We ran PET-OMat-S (machine-learned potential) on Co2PtRuSi4 in Pm and found that its shear modulus (Hill average) is 93.29 GPa and its Young's modulus (Hill average) is 240.1 GPa.

We ran PBE on ordered CsCl0.8I0.2 in P4/mmm and found that its shear modulus (Hill average) is 4.36 GPa, its Young's modulus (Hill average) is 11.31 GPa, its elastic constant C11 is 16.11 GPa, its elastic constant C12 is 6.58 GPa and its elastic constant C13 is 3.70 GPa.